Simulation summary

Task: estimate the SCAN result for Ca₂Rh₃RuSi₄ (#115).
Answer: density of states within about 0.4 eV of the Fermi level 0.363 states/eV per atom

Q: What does r2SCAN+SOC give for a nitrogen-on-sulfur substitution (site 1 of 3) in a sheet of S₃SeTaW (sublattice concentration 1/18)?
A: The density of states within about 0.4 eV of the Fermi level is 0.417 states/eV per atom.

Task: estimate the TPSS result for hexagonal B₂Ta.
Answer: density of states within about 0.4 eV of the Fermi level 0.317 states/eV per atom

Q: What does r2SCAN+SOC give for Ta3W4Cr (P4/mmm)?
A: The density of states within about 0.4 eV of the Fermi level is 0.561 states/eV per atom.

Task: estimate the r2SCAN+rVV10 result for CMn₂Sc₂Si₂ (#139).
Answer: density of states within about 0.4 eV of the Fermi level 0.658 states/eV per atom, spin polarisation near the Fermi level 3.90 % and largest spin moment on one atom 1.009 μB

Task: estimate the r2SCAN result for AuMn₂S₄ (#227).
Answer: density of states within about 0.4 eV of the Fermi level 0.534 states/eV per atom, spin polarisation near the Fermi level 18.97 % and largest spin moment on one atom 3.290 μB

Task: estimate the r2SCAN+D3(BJ) result for Al₇Au₃Ca (#167).
Answer: density of states within about 0.4 eV of the Fermi level 0.330 states/eV per atom

Q: What does r2SCAN+D3(BJ)+SOC give for a neutral cerium monovacancy in CeO (#225) (simulation box of 32 atoms)?
A: The density of states within about 0.4 eV of the Fermi level is 1.868 states/eV per atom.

Task: estimate the LDA result for a tungsten-on-titanium substitution (6-fold site) in CuSb₅Ti₁₀ (#5) (sublattice concentration 1/20).
Answer: density of states within about 0.4 eV of the Fermi level 0.971 states/eV per atom

Q: What does HSE06 give for Sc6PtSe2 (P-62m)?
A: The density of states within about 0.4 eV of the Fermi level is 0.734 states/eV per atom.

Task: estimate the PBEsol result for PdSi (#129).
Answer: density of states within about 0.4 eV of the Fermi level 0.262 states/eV per atom

Task: estimate the r2SCAN result for a neutral indium monovacancy (site 1 of 2) in In₃Sn (#123) (simulation box of 32 atoms) (remark: doubtful).
Answer: density of states within about 0.4 eV of the Fermi level 0.472 states/eV per atom

Task: estimate the r2SCAN result for a neutral tungsten monovacancy in GeV₆W (#200) (simulation box of 32 atoms).
Answer: density of states within about 0.4 eV of the Fermi level 0.973 states/eV per atom

Task: estimate the r2SCAN result for PtRu (#12).
Answer: density of states within about 0.4 eV of the Fermi level 0.968 states/eV per atom

Q: What does LAK give for a zinc-on-platinum substitution in fluorite-type Al₂Pt (#225) (dopant: Zn, 25%)?
A: The density of states within about 0.4 eV of the Fermi level is 0.339 states/eV per atom.

Q: What does r2SCAN-L give for Sr4Nb3O10 (I4/mmm)?
A: The density of states within about 0.4 eV of the Fermi level is 0.265 states/eV per atom.